First-principles data

VW3Cr2B4 [#38]; r2SCAN; colour CIELAB (L*) 79; colour CIELAB (a*) -2; colour CIELAB (b*) 1; colour CIELAB (C*) 2
Ti3P [I-4]; r2SCAN; colour CIELAB (L*) 79; colour CIELAB (a*) 0.00; colour CIELAB (b*) 5; colour CIELAB (C*) 5